Task: estimate the DFT-r2SCAN result for Cu3SbTe4(110) (space group Pmn21) (d_slab = 11.1 Å).
Answer: nearest-neighbor distance averaged over all atoms 2.554 angstrom, film thickness (nucleus to nucleus) 10.49 angstrom and min. internuclear distance 2.458 angstrom